First-principles data

According to WC, a neutral H vacancy in a sheet of LiOH (24-atom cell, from the pure elements) has an E_f of 3.11 eV.

According to RPBE, a sheet of Hf2SnS3O3 (remark: doubtful) has an E_vac − E_VBM of 5.71 eV.

At the DFT-r2SCAN level, MnNi2P2Sc [#26] shows a density of states within about 0.4 eV of the Fermi energy of 0.362 states/eV per atom, a spin polarisation in the vicinity of the Fermi level of 22.39 % and a maximum site-projected spin moment of 3.555 μB.

According to SevenNet-l3i5+D3(BJ) (machine-learned potential), an I-for-Se substitution (site 3 of 4) in ordered Hf0.75Zr0.25Se2 [#164] (1 in every 24 substituted) has a substitution energy E_sub of -0.04 eV.

At the PW91 level, a S-for-Se substitution (2-fold site) in Ba3H6N2Se12Sr [#174] (1 in every 12 substituted) (remark: doubtful: it includes the strain energy of another functional's geometry) shows a substitution energy E_sub of -0.24 eV.

According to DFT-PBEsol, a Na-for-Hf substitution in HfN3Ti2 [#164] (1 in every 4 substituted) has a density of states within about 0.4 eV of the Fermi energy of 0.340 states/eV per atom.

According to PBE+D3(BJ), Al2Mg3S6 [#58] (remark: doubtful: it includes the strain energy of another functional's geometry) has an E_form of -1.36 eV per atom.

According to DFT-PBEsol, Pt4Ni3PdSi8 [Pm] has a mean Ni–neighbor distance (10 nearest neighbors) of 2.544 Å and a mean Pd–neighbor distance (10 nearest neighbors) of 2.654 Å.